Simulation summary

With r2SCAN, we obtain for tetragonal AgNi2La2 [P4/mbm, No. 127] an elastic modulus c11 of 72.3 GPa, an elastic modulus c12 of 65.0 GPa, an elastic modulus c13 of 53.1 GPa, an elastic modulus c33 of 94.1 GPa, an elastic modulus c44 of 22.8 GPa and an elastic modulus c66 of 23.7 GPa. With r2SCAN, we obtain for monoclinic Ga3RhBa3 [C2/m, No. 12] an elastic modulus c46 of 2.2 GPa. With r2SCAN, we obtain for monoclinic AuSc6As2Se3 [C2/m, No. 12] an elastic modulus c44 of 70.8 GPa, an elastic modulus c55 of 34.7 GPa, an elastic modulus c66 of 31.7 GPa, an elastic modulus c15 of 17.3 GPa, an elastic modulus c25 of -9.3 GPa and an elastic modulus c35 of -10.9 GPa. With r2SCAN, we obtain for schiavinatoite (NbBO4) an elastic modulus c11 of 540 GPa, an elastic modulus c12 of 39.1 GPa, an elastic modulus c13 of 194 GPa, an elastic modulus c33 of 638 GPa, an elastic modulus c44 of 159 GPa and an elastic modulus c66 of 88.4 GPa. With r2SCAN, we obtain for Ca3Fe2N4 [Imm2] an elastic modulus c11 of 131 GPa, an elastic modulus c12 of 68.7 GPa, an elastic modulus c13 of 32.1 GPa, an elastic modulus c22 of 190 GPa, an elastic modulus c23 of 75.6 GPa and an elastic modulus c33 of 95.9 GPa. Calculations on orthorhombic LiBH4 [Pnma, No. 62] with r2SCAN yield an elastic modulus c44 of 1.2 GPa, an elastic modulus c55 of 10.4 GPa and an elastic modulus c66 of 6.4 GPa. With r²SCAN+rVV10, we obtain for triclinic C18H42O2OsP2 [P-1, No. 2] an elastic modulus c44 of 16.0 GPa, an elastic modulus c55 of 5.8 GPa, an elastic modulus c66 of 4.3 GPa, an elastic modulus c14 of 1.7 GPa, an elastic modulus c15 of -2.6 GPa and an elastic modulus c16 of -0.6 GPa. With r2SCAN, we obtain for orthorhombic Ga3NbSc2 [Cmmm, No. 65] an elastic modulus c44 of 91.7 GPa, an elastic modulus c55 of 90.2 GPa and an elastic modulus c66 of 34.0 GPa. With r2SCAN, we obtain for tetragonal ordered AgGa0.5Al0.5S2 [I-4, No. 82] an elastic modulus c11 of 91.2 GPa, an elastic modulus c12 of 60.7 GPa, an elastic modulus c13 of 60.2 GPa, an elastic modulus c33 of 80.2 GPa, an elastic modulus c44 of 24.0 GPa and an elastic modulus c66 of 32.6 GPa. With r²SCAN+rVV10, we obtain for orthorhombic AuLaBaTeSe2 [Cmcm, No. 63] (remark: elastically unstable) an elastic modulus c11 of 96.6 GPa, an elastic modulus c12 of 32.2 GPa, an elastic modulus c13 of 13.8 GPa, an elastic modulus c22 of 52.1 GPa, an elastic modulus c23 of 22.7 GPa and an elastic modulus c33 of 71.0 GPa. Calculations on monoclinic Sn2Mn3Co3O16 [Cm, No. 8] with r²SCAN+U yield an elastic modulus c46 of 0.8 GPa. With r2SCAN, we obtain for hexagonal AlRh3Zr2 [P6_3/mmc, No. 194] an elastic modulus c11 of 335 GPa, an elastic modulus c12 of 98.8 GPa, an elastic modulus c13 of 124 GPa, an elastic modulus c33 of 305 GPa and an elastic modulus c44 of 25.7 GPa. Calculations on orthorhombic Rh5MgSc6 [Immm, No. 71] with r2SCAN yield an elastic modulus c44 of 52.4 GPa, an elastic modulus c55 of 50.1 GPa and an elastic modulus c66 of 50.7 GPa. With r²SCAN+rVV10, we obtain for MnTaTe4 [P-3m1] an elastic modulus c11 of 86.9 GPa, an elastic modulus c12 of 19.8 GPa, an elastic modulus c13 of 17.6 GPa, an elastic modulus c33 of 29.0 GPa, an elastic modulus c44 of 7.7 GPa and an elastic modulus c14 of -4.3 GPa. Calculations on orthorhombic GaPtCaSr [Amm2, No. 38] with r2SCAN yield an elastic modulus c11 of 70.1 GPa, an elastic modulus c12 of 30.3 GPa, an elastic modulus c13 of 21.7 GPa, an elastic modulus c22 of 59.4 GPa, an elastic modulus c23 of 33.4 GPa and an elastic modulus c33 of 51.7 GPa. With r²SCAN+rVV10, we obtain for monoclinic BaGeS3 [P2_1/c, No. 14] an elastic modulus c46 of 0.8 GPa.